First-principles data

CsNaH2 in #166
functional: GGA-PBEsol
elastic constant C33: 35.89 GPa
elastic constant C44: 12.35 GPa

FeSb2 (iron diantimonide) in #58
functional: PET-OMat-S (machine-learned potential)
lowest optical phonon at the zone centre (negative if imaginary): 89.22 cm⁻¹

Hg2NBr in R3m, at 4 GPa
functional: HSE
calculated band gap: 0.00 eV

Cs2PbCdBr6 in #123
functional: GGA-PBEsol
volume: 36.9 Å³/atom

AlBNSb in #25
functional: vdW-DF-C09
density of states within about 0.2 eV of the Fermi level: 0.238 states/eV per atom

SnSi3 in P3m1
functional: GFN1-xTB (tight binding)
remark: without LO-TO splitting
top optical phonon: 466 cm-1

Ba4Hf3ZrS12 in #2, -1% uniaxial strain along [001]
functional: PET-OMat-S+D3(BJ) (machine-learned potential)
energy relative to the unstrained cell: 0.820 meV/atom
uniaxial stress, positive in tension: -1.110 GPa

Zr2PO in #166, at 7.5 GPa
functional: DFT-LDA
mean Fermi velocity: 5.418 10⁵ m/s

Ge2ZrTiO6 in Pmm2
functional: r²SCAN
mean electron mass: 0.44 m_e

Li4Cd2SiGeO8 in #6
functional: HSE06@PBE
calculated band gap: 4.31 eV

GaAl7N8 in #25
functional: GGA-PBEsol
calculated smallest direct gap: 3.144 eV

Na2BaSi4 in #46
functional: PET-OMat-S (machine-learned potential)
energy of formation: -0.16 eV/atom